Q: What does r²SCAN give for TiVB2 [Amm2]?
A: The phonon-limited resistivity at 300 K along the best direction in r2SCAN is 8.10 μΩ cm.

Task: estimate the r²SCAN result for PtPb [P63/mmc].
Answer: phonon-limited resistivity at 300 K along the best direction in r2SCAN 13.26 μΩ cm, ratio of the highest to the lowest resistivity by direction in r2SCAN 2.1, phonon-limited resistivity at 77 K by Ziman's formula in r2SCAN 3.62 μΩ cm, rise of the phonon-limited resistivity with temperature at 300 K in r2SCAN 0.34 % per K, Drude lifetime of the electrons at 300 K 6.5 fs and plasma energy in r2SCAN 6.83 eV

Task: estimate the r²SCAN result for ThCo2B2 [I4/mmm].
Answer: phonon-limited resistivity at 300 K along the best direction in r2SCAN 7.27 μΩ cm, ratio of the highest to the lowest resistivity by direction in r2SCAN 3.01, phonon-limited resistivity at 77 K by Ziman's formula in r2SCAN 1.89 μΩ cm, rise of the phonon-limited resistivity with temperature at 300 K in r2SCAN 0.40 % per K, Drude lifetime of the electrons at 300 K 20.0 fs and plasma energy in r2SCAN 4.32 eV

Q: What does r²SCAN give for NbRu3H [Pm-3m]?
A: The phonon-limited resistivity at 300 K along the best direction in r2SCAN is 11.40 μΩ cm.

Q: What does r²SCAN give for ThSb2 [P4/nmm]?
A: The phonon-limited resistivity at 300 K along the best direction in r2SCAN is 19.47 μΩ cm, the ratio of the highest to the lowest resistivity by direction in r2SCAN is 2.3, the phonon-limited resistivity at 77 K by Ziman's formula in r2SCAN is 4.83 μΩ cm, the rise of the phonon-limited resistivity with temperature at 300 K in r2SCAN is 0.346 % per K, the Drude lifetime of the electrons at 300 K in r2SCAN is 10.2 fs and the plasma energy in r2SCAN is 4.46 eV.

Q: What does r²SCAN give for ScTiRuB2 [Pmc2_1]?
A: The phonon-limited resistivity at 300 K along the best direction in r2SCAN is 8.13 μΩ cm, the ratio of the highest to the lowest resistivity by direction in r2SCAN is 8.46, the phonon-limited resistivity at 77 K by Ziman's formula in r2SCAN is 1.20 μΩ cm, the rise of the phonon-limited resistivity with temperature at 300 K in r2SCAN is 0.453 % per K, the Drude lifetime of the electrons at 300 K in r2SCAN is 20.2 fs and the plasma energy in r2SCAN is 3.55 eV.

Task: estimate the r²SCAN result for CaZnSi [P6_3/mmc].
Answer: phonon-limited resistivity at 300 K along the best direction in r2SCAN 67.45 μΩ cm, ratio of the highest to the lowest resistivity by direction in r2SCAN 1.87, phonon-limited resistivity at 77 K by Ziman's formula in r2SCAN 10.66 μΩ cm, rise of the phonon-limited resistivity with temperature at 300 K in r2SCAN 0.37 % per K, Drude lifetime of the electrons at 300 K in r2SCAN 27.2 fs and plasma energy in r2SCAN 1.50 eV

Q: What does r²SCAN give for LiRhAl2 [Fm-3m]?
A: The phonon-limited resistivity at 300 K along the best direction in r2SCAN is 8.71 μΩ cm.

Task: estimate the r²SCAN result for Li2Mg3As3 [I-4m2].
Answer: phonon-limited resistivity at 300 K along the best direction in r2SCAN 79.36 μΩ cm, ratio of the highest to the lowest resistivity by direction in r2SCAN 1.9, phonon-limited resistivity at 77 K by Ziman's formula in r2SCAN 17.33 μΩ cm, rise of the phonon-limited resistivity with temperature at 300 K 0.36 % per K, Drude lifetime of the electrons at 300 K in r2SCAN 8.8 fs and plasma energy in r2SCAN 2.43 eV

Task: estimate the r²SCAN result for ScCoAl5 [P4/mmm].
Answer: phonon-limited resistivity at 300 K along the best direction in r2SCAN 8.70 μΩ cm, ratio of the highest to the lowest resistivity by direction in r2SCAN 2.39, phonon-limited resistivity at 77 K by Ziman's formula 0.89 μΩ cm, rise of the phonon-limited resistivity with temperature at 300 K in r2SCAN 0.41 % per K, Drude lifetime of the electrons at 300 K in r2SCAN 23.3 fs and plasma energy in r2SCAN 4.41 eV

Task: estimate the r²SCAN result for Li3Pt2 [R-3m].
Answer: phonon-limited resistivity at 300 K along the best direction in r2SCAN 3.40 μΩ cm, ratio of the highest to the lowest resistivity by direction in r2SCAN 7.41, phonon-limited resistivity at 77 K by Ziman's formula in r2SCAN 0.74 μΩ cm, rise of the phonon-limited resistivity with temperature at 300 K in r2SCAN 0.374 % per K, Drude lifetime of the electrons at 300 K in r2SCAN 23.9 fs and plasma energy in r2SCAN 6.55 eV

Task: estimate the r²SCAN result for MgZr3P4 [Pm-3m].
Answer: phonon-limited resistivity at 300 K along the best direction in r2SCAN 29.97 μΩ cm, ratio of the highest to the lowest resistivity by direction in r2SCAN 1, phonon-limited resistivity at 77 K by Ziman's formula in r2SCAN 4.67 μΩ cm, rise of the phonon-limited resistivity with temperature at 300 K in r2SCAN 0.37 % per K, Drude lifetime of the electrons at 300 K in r2SCAN 6.7 fs and plasma energy in r2SCAN 4.92 eV

Q: What does r²SCAN give for YbGaAl [P6_3mc]?
A: The phonon-limited resistivity at 300 K along the best direction in r2SCAN is 13.91 μΩ cm, the ratio of the highest to the lowest resistivity by direction in r2SCAN is 2.9, the phonon-limited resistivity at 77 K by Ziman's formula in r2SCAN is 2.65 μΩ cm, the rise of the phonon-limited resistivity with temperature at 300 K in r2SCAN is 0.369 % per K, the Drude lifetime of the electrons at 300 K in r2SCAN is 61.8 fs and the plasma energy in r2SCAN is 2.11 eV.

Q: What does r²SCAN give for BaPtSn3 [I4mm]?
A: The phonon-limited resistivity at 300 K along the best direction in r2SCAN is 19.47 μΩ cm, the ratio of the highest to the lowest resistivity by direction in r2SCAN is 1.38, the phonon-limited resistivity at 77 K by Ziman's formula in r2SCAN is 4.32 μΩ cm, the rise of the phonon-limited resistivity with temperature at 300 K in r2SCAN is 0.35 % per K, the Drude lifetime of the electrons at 300 K in r2SCAN is 12.6 fs and the plasma energy in r2SCAN is 4.26 eV.

Q: What does r²SCAN give for NbAs [P-6m2]?
A: The phonon-limited resistivity at 300 K along the best direction in r2SCAN is 15.31 μΩ cm, the ratio of the highest to the lowest resistivity by direction in r2SCAN is 2.63, the phonon-limited resistivity at 77 K by Ziman's formula in r2SCAN is 2.88 μΩ cm, the rise of the phonon-limited resistivity with temperature at 300 K in r2SCAN is 0.39 % per K, the Drude lifetime of the electrons at 300 K in r2SCAN is 48.6 fs and the plasma energy in r2SCAN is 1.96 eV.

Task: estimate the r²SCAN result for CaZnGeH [P4/nmm].
Answer: phonon-limited resistivity at 300 K along the best direction in r2SCAN 18.12 μΩ cm